CaScCu2Ge2 in P-3m1, (11-20) surface, 4.2 Å film; DFT-r2SCAN; work function 3.7 eV
Ti₃Nb₂Ru₅ in P4/mmm, (110) face, 8.7 Å film; DFT-HSE06; work function 4.6 eV
TaW₂Mo in F-43m, (110) face, 11.2 Å film; DFT-PBEsol; work function 4.7 eV
Pt₂Pd₃Zn₂, thin film exposing the (100) face, about 13 Å thick (on the ordered crystal's own axes), with Au for the outermost Pd; DFT-r2SCAN; work function 5.0 eV
La3RhIn3Sn2 in P-62m, (10-10) surface, 6.6 Å film; DFT-r2SCAN; work function 3.5 eV
delta-Pd₂Al₃, (11-20) face, 8.4 Å film; DFT-PBEsol; work function 4.8 eV
SbTeCl, neutral point defect Te(Cl) in a sheet, 36-atom cell; DFT-r2SCAN (remark: doubtful); work function 5.3 eV
Ga₃NAsSb in Imm2, (010) face, 9.8 Å film; DFT-HSE06; work function 3.8 eV
WO₂ (tungsten dioxide) in Fm-3m, (110) face, 3.5 Å film; DFT-HSE06; work function 4.3 eV; vs experiment: WO2 (P21/c): work function 4.95 eV
FePTe in P21/c, (001) surface, 11.0 Å film; EV93; work function 4.3 eV
MnIr₂Al₄ in R-3m, (0001) face, 6.7 Å film; optB88-vdW; work function 4.0 eV
PdCrO₄ in I4₁md, (100) face, 9.5 Å film; DFT-r2SCAN; work function 6.3 eV